Computed values

AgInTe2 (P-4m2) by HSE06 + SOC => undoped Seebeck coefficient (a, 300 K) -518 μV/K, undoped Seebeck coefficient (a, 600 K) -280 μV/K, undoped Seebeck coefficient (a, 900 K) -196 μV/K, undoped Seebeck coefficient (c, 300 K) -582 μV/K, undoped Seebeck coefficient (c, 600 K) -288 μV/K, undoped Seebeck coefficient (c, 900 K) -196 μV/K
CuScS2 (P3m1), holes by HSE06 + SOC => Seebeck coefficient at 900 K (doping 1e+18 per cm³) 717 μV/K, Seebeck coefficient at 900 K (doping 1e+19 per cm³) 519 μV/K, Seebeck coefficient at 900 K (doping 1e+20 per cm³) 322 μV/K, Seebeck coefficient at 900 K (doping 1e+21 per cm³) 140 μV/K
Sm3GaC (Pm-3m) by r²SCAN + SOC (remark: The undoped crystal's own electrons and holes change the coefficient by 10 μV/K or more up to 10²⁰ per cm³ at 300 K, up to 10²¹ at 600 K and up to 10²¹ at 900 K, and the second set's often at heavier doping and lower temperature too. Those values hang on the overlap, and on giving electrons and holes the same relaxation time. r2SCAN can close a real gap) => undoped Seebeck coefficient with scattering by density of states (300 K) -11 μV/K, undoped Seebeck coefficient with scattering by density of states (600 K) -13 μV/K, undoped Seebeck coefficient with scattering by density of states (900 K) -22 μV/K
CaBi2O6 (P-31m), calculated at 600 K by r2SCAN meta-GGA => lattice thermal conductivity (a) 4.0 W/(m K), lattice thermal conductivity (b) 4.0 W/(m K), lattice thermal conductivity (c) 1.9 W/(m K)
TaNiP2 (Pnma) by r²SCAN + SOC (remark: The undoped crystal's own electrons and holes change the coefficient by 10 μV/K or more up to 10²¹ per cm³ at 300 K, up to 10²¹ at 600 K and up to 10²¹ at 900 K, and the second set's often at heavier doping and lower temperature too. Those values hang on the overlap, and on giving electrons and holes the same relaxation time. r2SCAN can close a real gap) => undoped carriers of each sign (300 K) 1.4e+21 per cm³, undoped carriers of each sign (600 K) 1.5e+21 per cm³, undoped carriers of each sign (900 K) 1.7e+21 per cm³
K3PO4 (Pnma) by r2SCAN meta-GGA => strongest infrared line 1009 cm-1, strongest infrared line's intensity 755 km/mol, total infrared intensity 3265 km/mol, highest polar longitudinal frequency 1071 cm-1
SrRuSbO6 (P312), calculated at 300 K by r2SCAN meta-GGA => frequency below which heat is carried in 100 nm grains (50%) 82 cm-1, frequency below which heat is carried in 100 nm grains (90%) 249 cm-1
Ca2Ga2O5 (Ima2) by r2SCAN meta-GGA => strongest infrared line 325 cm-1, strongest infrared line's intensity 969 km/mol, total infrared intensity 6070 km/mol, highest polar longitudinal frequency 757 cm-1
stannite Cu2CdSnS4 (I-42m) by r2SCAN meta-GGA => mean linear thermal expansion (1000 K) 10.6 ppm/K, mean linear thermal expansion (1300 K) 10.7 ppm/K
stannite-type Cu2ZnSiTe4 by r2SCAN meta-GGA => band edge's slope at 300 K (valence edge at a fixed lattice) -0.02 meV/K, band edge's zero point shift (valence edge at a fixed lattice) 4 meV, band edge's shift at 300 K (valence edge at a fixed lattice) -3 meV
tetragonal Fe2B by r2SCAN meta-GGA => magnetic moment 1.55 μB per atom; vs expt.: saturation moment per atom = 1.28 μB (Al2Cu type, bulk magnetic measurements)
α-AgGaO2 by r2SCAN meta-GGA => mean linear thermal expansion (100 K) 3.3 ppm/K, mean linear thermal expansion (200 K) 6.4 ppm/K, mean linear thermal expansion (300 K) 8.0 ppm/K, mean linear thermal expansion (400 K) 8.8 ppm/K, mean linear thermal expansion (500 K) 9.2 ppm/K, mean linear thermal expansion (700 K) 9.7 ppm/K